Computed values

rev-vdW-DF2//r2SCAN+rVV10 predicts that the reaction TiCl4 → TiCl3* + Cl* on clean (0001) surface of cobalt (0.84 nm² supercell) (remark: not checked against measurements) has a reaction energy from the separated reactants to the adsorbed products of -2.34 eV.

ωB97M-V/SMD//B3LYP-D4 predicts that the aqueous oxidation of the Si-H bond of Si(OSiH3)3-H (a cluster model of silicon's native oxide) by ClO⁻ (stepwise oxidative pathway, 1 M etchant, 3 added explicit waters) (remark: this method missed its lab check) has a G_rel of the reactant complex (RC) at 25 °C, with the infinitely separated reactants set to zero of 39.8 kJ mol⁻¹, a first transition-state free energy referenced to the reactants at infinite separation (silicon–oxygen bond formation, 25 °C) of 42.0 kJ mol⁻¹, a ΔG of the adduct intermediate with respect to the separate reactants at 25 °C of 30.4 kJ mol⁻¹, a Gibbs energy of the second transition state relative to the separated reactants (H-O forms, Si-H breaks and O-Cl breaks, 25 °C) of 70.8 kJ/mol and a ΔG of the product complex vs. separated reactants (25 °C) of -403.8 kJ mol⁻¹.